Computed values

At the RPBE//r2SCAN+rVV10 level, the ligand transfer F* + Hhfac → hfac* + HF, which hands hfac to a top Zr atom (originally bonded to 6 F) on amorphous ZrF4 (1.39 nm² cell) (remark: not checked against measurements; one site of one small amorphous model; other bonds change too) shows an energy change of reaction, separated reactants to products after desorption of 1.28 eV and a product desorption energy of 0.15 eV.